Calculated properties

CCSD(T)//ωB97X-D3(BJ) gives the gas-phase DEA reaction GaCl2(NH2) + e⁻ → GaCl(NH2)⁻ + Cl (remark: not checked against measurements) a thermodynamic threshold energy at 0 K of 2.05 eV.
ωB97M-V//ωB97X-D3(BJ) predicts that the electron-induced loss of a singly charged chlorine cation from gas-phase CHCl2I leaving neutral CHClI and 2 free electrons has a thermodynamic threshold energy at 0 K of 16.15 eV.
B2GP-PLYP-D3(BJ)//ωB97X-D3(BJ) gives the reaction WF2(NH2)(g) + e⁻ → WF(NH2)⁺(g) + F(g) + 2e⁻ (remark: not checked against measurements; a ground state's spin is unsure) a thermodynamic threshold energy at 0 K of 13.24 eV.
r2SCAN-D4//ωB97X-D3(BJ) gives the gas-phase dissociative electron attachment e⁻ + Mg(EtCp)2 → Mg(EtCp) + EtCp⁻ (remark: not checked against measurements) a thermodynamic threshold energy at 0 K of 1.66 eV.
r2SCAN-D4//ωB97X-D3(BJ) gives the gas-phase dissociative ionization e⁻ + InBr3(thf) → InBr3⁺ + THF + 2 e⁻ (thf: tetrahydrofuran) (remark: not checked against measurements) a thermodynamic threshold energy at 0 K of 11.09 eV.
B2GP-PLYP-D3(BJ)//ωB97X-D3(BJ) predicts that the gas-phase dissociative ionization e⁻ + Mo(NtBu)2(NMe2)2 → Mo(NtBu)(NMe2)2 + NtBu⁺ (rearranged) + 2 e⁻ (remark: not checked against measurements; a ground state's spin is unsure) has a thermodynamic threshold energy at 0 K of 11.30 eV.
CCSD(T)//ωB97X-D3(BJ) predicts that the gas-phase dissociative ionization e⁻ + Se(OEt) → Se⁺ + OEt + 2 e⁻ (remark: not checked against measurements; a structure keeps a stray imaginary mode) has a thermodynamic threshold energy at 0 K of 11.98 eV.
B2GP-PLYP-D3(BJ)//ωB97X-D3(BJ) predicts that the reaction NbCl5(PH3)(g) + e⁻ → NbCl4(PH3)⁺(g) + Cl(g) + 2e⁻ (remark: not checked against measurements) has a thermodynamic threshold energy at 0 K of 10.32 eV.
r2SCAN-D4//ωB97X-D3(BJ) gives the gas-phase ion-pair formation e⁻ + FeCp(CO) → FeCp⁻ + CO⁺ + e⁻ (remark: not checked against measurements) a thermodynamic threshold energy at 0 K of 15.31 eV.
PBE0-D3(BJ)//ωB97X-D3(BJ) gives the electron-induced loss of a singly charged fluorine cation from gas-phase GaFCl2 leaving neutral GaCl2 and 2 free electrons (remark: not checked against measurements) a thermodynamic threshold energy at 0 K of 22.42 eV.
PBE0-D3(BJ)//ωB97X-D3(BJ) gives the gas-phase dissociative electron attachment e⁻ + AsHEt → AsH⁻ + C2H5 (remark: not checked against measurements) a thermodynamic threshold energy at 0 K of 1.34 eV.
B2GP-PLYP-D3(BJ)//ωB97X-D3(BJ) predicts that the gas-phase dissociative electron attachment e⁻ + SiF2(NMe2) → SiF(NMe2) + F⁻ (remark: not checked against measurements) has a thermodynamic threshold energy at 0 K of 1.12 eV.
B2GP-PLYP-D3(BJ)//ωB97X-D3(BJ) gives the reaction NbF2Cl3(g) + e⁻ → NbF2Cl2⁺(g) + Cl(g) + 2e⁻ (remark: not checked against measurements) a thermodynamic threshold energy at 0 K of 11.25 eV.
ωB97M-V//ωB97X-D3(BJ) predicts that the gas-phase dissociative electron attachment e⁻ + TiCl3(acac) → TiCl3⁻ + acac (acac: acetylacetonato) (remark: not checked against measurements; far from the other functionals) has a thermodynamic threshold energy at 0 K of 1.41 eV.
ωB97M-V//ωB97X-D3(BJ) gives the gas-phase dissociative ionization e⁻ + SiHFI2 → SiHFI⁺ + I + 2 e⁻ (remark: not checked against measurements) a thermodynamic threshold energy at 0 K of 10.79 eV.
B2GP-PLYP-D3(BJ)//ωB97X-D3(BJ) predicts that the gas-phase dissociative electron attachment e⁻ + WBr → W + Br⁻ (remark: not checked against measurements; a ground state's spin is unsure) has a thermodynamic threshold energy at 0 K of 0.52 eV.